## monoclinic Hg2O [C2/c], temperature: 600, doping: 20
a constant relaxation time in r²SCAN with spin-orbit coupling results
Seebeck coefficient at 600 K and an electron concentration of 10²⁰ cm⁻³ in the constant relaxation time approximation: -99 uV/K
thermopower at 600 K for hole doping of 10²⁰ cm⁻³ within the constant scattering time approximation: 241 uV/K

## 2H-SnS2 [P-3m1], temperature: 600, doping: 20
a constant relaxation time in r²SCAN with spin-orbit coupling results
Seebeck coefficient at 600 K and an electron concentration of 10²⁰ cm⁻³ in the constant relaxation time approximation: -280 uV/K
thermopower at 600 K for hole doping of 10²⁰ cm⁻³ within the constant scattering time approximation: 435 uV/K

## BiTeI [P3m1], temperature: 600, bands: hse06, doping: 20
Boltzmann transport at a constant relaxation time (r²SCAN's bands fitted to HSE06's, with spin-orbit coupling) results
Seebeck coefficient at 600 K and an electron concentration of 10²⁰ cm⁻³ in the constant relaxation time approximation: -98 uV/K
electron m*_cond at n = 10²⁰ cm⁻³ and 600 K: 0.33 m0
n-type Fermi surface complexity factor N_v*K* at 10²⁰ cm⁻³ and 600 K: 1.2
maximum n-type power factor at 600 K (τ = 10 fs): 8.0 μW/(cm K²)
best-axis power factor S²σ at optimal electron doping at 600 K for a relaxation time of 10 fs: 12.3 μW/(cm K²)
best-to-worst-axis S²σ ratio at 600 K, at the electron concentration that maximises the best-axis S²σ: 164.8

## β-BiI, temperature: 600, bands: hse06, doping: 20
Boltzmann transport at a constant relaxation time (r²SCAN's bands fitted to HSE06's, without spin-orbit coupling) results
Seebeck coefficient at 600 K and an electron concentration of 10²⁰ cm⁻³ in the constant relaxation time approximation: -89 uV/K
electron m*_cond at n = 10²⁰ cm⁻³ and 600 K: 0.31 m0
n-type Fermi surface complexity factor N_v*K* at 10²⁰ cm⁻³ and 600 K: 1.1
maximum n-type power factor at 600 K (τ = 10 fs): 9.1 μW/(cm K²)
best-axis power factor S²σ at optimal electron doping at 600 K for a relaxation time of 10 fs: 19.2 μW/(cm K²)
best-to-worst-axis S²σ ratio at 600 K, at the electron concentration that maximises the best-axis S²σ: 35.6

## Cu2ZnSiTe4 [Pmm2], temperature: 600, doping: 20
a constant relaxation time in r²SCAN with spin-orbit coupling results
Seebeck coefficient at 600 K and an electron concentration of 10²⁰ cm⁻³ in the constant relaxation time approximation: -40 uV/K
thermopower at 600 K for hole doping of 10²⁰ cm⁻³ within the constant scattering time approximation: -8 uV/K

## KSbTe2 [R-3m], temperature: 600, bands: hse06, doping: 20
Boltzmann transport at a constant relaxation time (r²SCAN's bands fitted to HSE06's, with spin-orbit coupling) results
Seebeck coefficient at 600 K and an electron concentration of 10²⁰ cm⁻³ in the constant relaxation time approximation: -88 uV/K
electron m*_cond at n = 10²⁰ cm⁻³ and 600 K: 0.29 m0
n-type Fermi surface complexity factor N_v*K* at 10²⁰ cm⁻³ and 600 K: 1.2
maximum n-type power factor at 600 K (τ = 10 fs): 8.9 μW/(cm K²)
best-axis power factor S²σ at optimal electron doping at 600 K for a relaxation time of 10 fs: 13.3 μW/(cm K²)
best-to-worst-axis S²σ ratio at 600 K, at the electron concentration that maximises the best-axis S²σ: 50.0

## orthorhombic Cu2ZnGeTe4 [Pmm2], temperature: 600, doping: 20
a constant relaxation time in r²SCAN with spin-orbit coupling results
Seebeck coefficient at 600 K and an electron concentration of 10²⁰ cm⁻³ in the constant relaxation time approximation: -28 uV/K
thermopower at 600 K for hole doping of 10²⁰ cm⁻³ within the constant scattering time approximation: -13 uV/K